Simulation summary

We ran DFT-r2SCAN on La2MnSi2 (C2/m) and found that its single-crystal elastic constant C11 is 89.8 GPa, its single-crystal elastic constant C12 is 49.3 GPa, its single-crystal elastic constant C13 is 33.8 GPa, its single-crystal elastic constant C22 is 142 GPa, its single-crystal elastic constant C23 is 31.0 GPa and its single-crystal elastic constant C33 is 137 GPa. When ScNaFr2At6 (Fm-3m, cubic) is calculated with r2SCAN+rVV10, the per-atom electron population of the occupied Sc(3d) states is 1.6, the mean energy of the filled scandium 3d states measured from the valence band edge is -1.92 eV, the per-atom electron population of the occupied At(6p) states is 5.5 and the mean energy of the filled astatine 6p states measured from the valence band edge is -1.42 eV. When PtPdNi2Si2 (P4mm, tetragonal) is calculated with DFT-r2SCAN, the calculated band gap E_g is 0.00 eV. When C9H6N12S4Zn4 (R3m, rhombohedral) is calculated with r2SCAN+rVV10, the energy above hull (E_hull) is 216 meV atom⁻¹, the cohesive energy is 4.68 eV atom⁻¹ and the mass per unit volume is 2.45 g/cc. We ran DFT-r2SCAN on Cu2NiBS4 (I-4) and found that its E_f is -0.43 eV atom⁻¹. When Ga4InAg3Sr2 (P-4m2, tetragonal) is calculated with DFT-r2SCAN, the interband contribution to ε_2 at 0.5 eV is 89, the interband contribution to ε_2 at 0.75 eV is 46, the interband contribution to ε_2 at 1 eV is 29, the interband contribution to ε_2 at 1.25 eV is 20, the interband contribution to ε_2 at 1.5 eV is 17 and the interband contribution to ε_2 at 2 eV is 12. When C10H12BrNO2 (P21, monoclinic) is calculated with r2SCAN+rVV10, the hole eff. mass (a direction) is 4.3 m₀. We ran r2SCAN+rVV10 shifted to the HSE06 gap on PaKP2 (R-3m, rhombohedral) and found that its static index of refraction (electronic only) is 2.99, its electronic contribution to the dielectric constant is 8.91, its refractive index at 589 nm is 3.97, its long-wavelength refractive-index anisotropy is 0.672, its optical birefringence at 589 nm is 1.414 and its threshold energy for direct absorption of 1 per micrometer is 2.17 eV.